Computed values

[r²SCAN+rVV10] PtC6Bi2 (No. 166): volume = 16 Å³/atom
[DFT-r2SCAN] FeWC (No. 62): ΔEf = 0.2 eV atom⁻¹
[PBE+U] Li4FeCr3O8 (P-4m2): ΔEf = -2.2 eV atom⁻¹
[DFT-r2SCAN] RuCoMnSi (No. 216): K0 = 238 GPa
[DFT-r2SCAN] Pb3C12ClF5 (No. 1): crystallographic density Dx = 5.06 g/cm³, energy above the convex hull of competing phases = 29 meV atom⁻¹, cohesive energy = 6.02 eV atom⁻¹
[DFT-r2SCAN] WNb2B6 (No. 191): volume = 9 Å³/atom
[r²SCAN+rVV10] Mn2TaRb3As4 (No. 8): ΔEf = -0.5 eV atom⁻¹
[r²SCAN, harmonic] Rb2GaAlF6 (Fm-3m): min ω_opt(Γ) (r2SCAN, < 0 if imaginary) = 40 cm⁻¹, r2SCAN frequency of the highest-lying Γ phonon before the LO-TO correction = 542 cm⁻¹, lowest wavenumber of the cell-doubling phonons calculated with r2SCAN (negative if imaginary) = -29 cm⁻¹, phonon ω_min (r2SCAN, negative if imaginary, else 0) = -38 cm⁻¹, phonon cutoff frequency from r2SCAN = 633 cm⁻¹